- monoclinic ordered Ga<sub>0.625</sub>Al<sub>0.375</sub>As in Cm, no. 8, pressurized to 8 GPa: PBEsol theoretical smallest direct gap 1.120 eV
- cobalt iodide (CoI<sub>2</sub>), 2D slab, with the lattice vectors of CdI<sub>2</sub>: MS2 net moment 1.0 μB per atom
- cubic YPt<sub>4</sub>Ag intermetallic in F-43m, no. 216: PBEsol density 15.56 g/cm³, mean distance to the nearest neighbour 2.787 Å, lattice constant a 7.471 Å, mean distance from the Y site to its 16 nearest neighbours 3.133 Å
- orthorhombic Ru<sub>2</sub>Sn<sub>3</sub>Pb intermetallic in Fmm2, no. 42: PET-OMat-S (machine-learned potential) volume 21 Å³ per atom